DFT results

interstitial hydrogen in amorphous InGaZnO₄ (Fermi level at the conduction band edge, relative to ½H₂) was studied in HSE06 (remark: a learned potential made the glass; not checked against measurements), where its std. dev. over samples of E_f at the most stable site, charge +1 equals 0.14 eV and its std. dev. over samples of E_form at the lowest-energy site (charge -1, hydride sites only at charge -1) equals 0.14 eV.

Within HISS, an O vacancy in amorphous In-Ga oxide (In:Ga = 1:2) (Fermi level at the conduction band minimum, against ½O2) (remark: a learned potential made the glass; not checked against measurements) is found to have a std. dev. over samples of E_f at the most stable site, charge +2 of 0.36 eV and a std. dev. over samples of E_f at the most stable site, charge 0 of 0.22 eV.

oxygen vacancy in 1:3:2 amorphous In-Ga-Zn oxide (In:Ga:Zn cation ratio) (Fermi level at the conduction band edge, relative to ½O₂) was studied in HISS (remark: a learned potential made the glass; not checked against measurements), where its std. dev. over samples of E_f at the most stable site, charge +2 equals 0.29 eV and its std. dev. over samples of E_f at the most stable site, charge 0 equals 0.28 eV.

Within DD-PBE0, interstitial H in amorphous Ga-Zn-O with an Ga/Zn atomic ratio of 2/1 (Fermi level at the conduction band edge, relative to ½H₂) (remark: a learned potential made the glass; not checked against measurements) is found to have a std. dev. over samples of E_f at the most stable site, charge +1 of 0.15 eV and a std. dev. over samples of E_form at the lowest-energy site (charge -1, hydride sites only at charge -1) of 0.33 eV.

interstitial H in amorphous In-Ga-O with an In/Ga atomic ratio of 3/1 (Fermi level at the conduction band edge, relative to ½H₂) was studied in DD-PBE0 (remark: a learned potential made the glass; not checked against measurements), where its std. dev. over samples of E_f at the most stable site, charge +1 equals 0.17 eV and its std. dev. over samples of E_form at the lowest-energy site (charge -1, hydride sites only at charge -1) equals 0.17 eV.

Within DD-PBE0, H at an interstitial site in amorphous In-Ga-Zn oxide (In:Ga:Zn = 3:2:1 at. ratio) (Fermi level at the conduction band edge, relative to ½H₂) (remark: a learned potential made the glass; not checked against measurements) is found to have a std. dev. over samples of E_f at the most stable site, charge +1 of 0.15 eV and a std. dev. over samples of E_form at the lowest-energy site (charge -1, hydride sites only at charge -1) of 0.21 eV.